{"compound": "decomposition of adsorbed CCHCHCO to adsorbed CHCHC and adsorbed CO on the Ir(100) surface", "method": "rev-vdW-DF2", "remark": "this method missed its lab check", "forward activation barrier from the adsorbed reactant [eV]": 0.79}
{"compound": "elementary step HfH(NH)F* → Hf(NH)F* + H* at the Hf/N-terminated (100) surface of HfN", "method": "RPBE//rev-vdW-DF2", "forward activation barrier from the adsorbed reactant [eV]": 1.07}
{"compound": "reaction Rh(cod)(Cp)* → Rh(cyclo[CH2CH2CHCHCH2CHCHCH])(Cp)* + H* on Rh(211) precovered with 7.3 CO per nm²", "system": "1.78 nm² cell, cod: 1,5-cyclooctadiene", "method": "r²SCAN+rVV10//rev-vdW-DF2", "remark": "the same calculation in rev-vdW-DF2 missed its lab check on clean surfaces' barriers; an adsorbate's ring lies on the surface, and has nearly left its metal; the barrier may be far too high, as the path may not begin at the reactant's lowest pose; the slab's lower magnetic state isn't used", "forward activation barrier from the adsorbed reactant [eV]": 0.75}
{"compound": "formation of Ta(NH2)(HI)* from Ta(NH3)I* on the N-terminated (10-11) facet of ε-phase TaN", "method": "r²SCAN+rVV10//rev-vdW-DF2", "remark": "the same calculation in rev-vdW-DF2 missed its lab check; the path's real top is probably higher; only an estimate, as no saddle converged", "forward activation barrier from the adsorbed reactant [eV]": 1.78}
{"compound": "the reaction Ru(CH2CHCHCH2)(PhEt)* → Ru(CH2CHCHCH2)* + PhEt* on Ru(10-15) precovered with 5.9 NH per nm²", "system": "1.69 nm² cell, PhEt: ethylbenzene", "method": "RPBE//rev-vdW-DF2", "remark": "the layer rearranges into a higher form than its reference, and a lower one may exist; the barrier may be far too high, as the path may not begin at the reactant's lowest pose; the search may have missed a lower arrangement of the layer; the reactant is unbound in this method, so this means little", "forward activation barrier from the adsorbed reactant [eV]": 0.61}
{"compound": "reaction Mo((CH3)3CN)2(N(CH3)2)2* → Mo((CH3)3CN)2(N(CH3)2)* + N(CH3)2* on Si-terminated tetragonal MoSi2(112) precovered with 4.8 Cl per nm²", "system": "1.65 nm² of surface per periodic cell", "method": "RPBE//rev-vdW-DF2", "remark": "the surface itself rearranges; the layer rearranges into a higher form than its reference, and a lower one may exist; the reactant is unbound in this method, so this means little", "forward activation barrier from the adsorbed reactant [eV]": 1.59}
{"compound": "reaction Al(C2H5)(Cp)* → Al(Cp)* + C2H5* on Al/Cu-terminated θ-CuAl2(101)", "method": "rev-vdW-DF2", "remark": "this method missed its lab check", "forward activation barrier from the adsorbed reactant [eV]": 0.56}
{"compound": "the reaction MoF5* → MoF4* + F* on Mo(110) precovered with 10.7 NH per nm²", "system": "1.12 nm² cell", "method": "rev-vdW-DF2", "remark": "this method missed its lab check on clean surfaces' barriers; the layer rearranges into a higher form than its reference, and a lower one may exist; an adsorbed state may be short-lived; it may split as it lands; the barrier may be too high, as the path starts above the reactants' lowest state; the saddle has no imaginary mode on a rigid slab", "forward activation barrier from the adsorbed reactant [eV]": 0.61}
{"compound": "elementary step SiH3CH3* → SiH2CH3* + H* on the F-precovered (5.1 per nm²) Si-terminated PtSi(011) surface, axes b < a < c", "system": "1.58 nm² of surface per periodic cell", "method": "optB88-vdW//rev-vdW-DF2", "remark": "the same calculation in rev-vdW-DF2 missed its lab check on clean surfaces' barriers; it may split as it lands", "forward activation barrier from the adsorbed reactant [eV]": 0.43}
{"compound": "cleavage of AlH(CH3)2Cl* into AlH(CH3)2* and Cl* on Al/Cu-terminated η2-CuAl(001) (setting with b shortest and a longest)", "method": "RPBE//rev-vdW-DF2", "forward activation barrier from the adsorbed reactant [eV]": 0.53}
{"compound": "the reaction cyclo[C(CHCH3)CHCHCHCH]* → cyclo[C(CHCH2)CHCHCHCH]* + H* on Al-terminated NiAl(100)", "method": "optB88-vdW//rev-vdW-DF2", "remark": "the same calculation in rev-vdW-DF2 missed its lab check; the barrier may be too low, as DFT didn't follow the whole path", "forward activation barrier from the adsorbed reactant [eV]": 0.81, "E_TS relative to the gas-phase reactant [eV]": -2.56}
{"compound": "surface reaction SiHCl3* → SiCl3* + H* over NiSi(111) (Ni/Si termination) at an acac coverage of 1.9 per nm²", "system": "1.54 nm² cell, acac: acetylacetonate", "method": "RPBE//rev-vdW-DF2", "remark": "the reactant is unbound in this method, so this means little", "forward activation barrier from the adsorbed reactant [eV]": 0.90}
{"compound": "the reaction CNH2* → CNH* + H* on Co/Si-terminated CoSi2(110)", "method": "optB88-vdW//rev-vdW-DF2", "remark": "the same calculation in rev-vdW-DF2 missed its lab check", "forward activation barrier from the adsorbed reactant [eV]": 1.13}
{"compound": "reaction Al(C2H5)3* → Al(C2H5)2* + C2H5* on Al-terminated RuAl(100) precovered with 2.5 acac per nm²", "system": "1.61 nm² cell, acac: acetylacetonate", "method": "optB88-vdW//rev-vdW-DF2", "remark": "the same calculation in rev-vdW-DF2 missed its lab check on clean surfaces' barriers", "forward activation barrier from the adsorbed reactant [eV]": 1.13, "E_TS relative to the gas-phase reactant [eV]": -0.22}
{"compound": "the reaction Al(C2H5)Cl* → Al(C2H5)* + Cl* on Al-terminated D023-ZrAl3(110)", "method": "r²SCAN+rVV10//rev-vdW-DF2", "remark": "the same calculation in rev-vdW-DF2 missed its lab check", "forward activation barrier from the adsorbed reactant [eV]": 0.16}
{"compound": "SiH2I2* dissociation to SiHI2* and H* on CH3CH(CH3)O-precovered (4.4 nm⁻²), Si-terminated C54-TiSi2(111)", "system": "1.36 nm² of surface per periodic cell", "method": "RPBE//rev-vdW-DF2", "remark": "the surface itself rearranges; the layer rearranges into a lower form than its reference; an adsorbed state may be short-lived; the layer has a lower arrangement that the search missed; counts from the reactant's rearranged layer; the top may be too high, as its layer is in a higher form than the reactant's; the search may have missed a lower arrangement of the layer; the reactant is unbound in this method, so this means little", "forward activation barrier from the adsorbed reactant [eV]": 3.55}
{"compound": "reaction Al(N(CH3)2)2(acac)* → Al(N(CH3)2)(acac)* + N(CH3)2* on Al-terminated Ni2Al3(10-11)", "system": "acac: acetylacetonate", "method": "rev-vdW-DF2", "remark": "this method missed its lab check", "forward activation barrier from the adsorbed reactant [eV]": 0.52, "E_TS relative to the gas-phase reactant [eV]": -3.03}
{"compound": "elementary step CH3CH2CH2* → CH3CH2CH* + H* at the Si/Ti-terminated (0001) surface of Ti5Si3", "method": "optB88-vdW//rev-vdW-DF2", "remark": "the same calculation in rev-vdW-DF2 missed its lab check; the program warned about an electronic state; the barrier may be too low, as DFT didn't follow the whole path", "forward activation barrier from the adsorbed reactant [eV]": 0.99}
{"compound": "SiHCl3* dissociation to SiHCl2* + Cl* on the (110) face of Si-terminated Mo3Si carrying 3.0 CO per nm²", "system": "1.35 nm² of surface per periodic cell", "method": "rev-vdW-DF2", "remark": "this method missed its lab check on clean surfaces' barriers; DFT didn't follow the whole path", "forward activation barrier from the adsorbed reactant [eV]": 0.10, "transition-state energy relative to the separately adsorbed products [eV]": 1.03}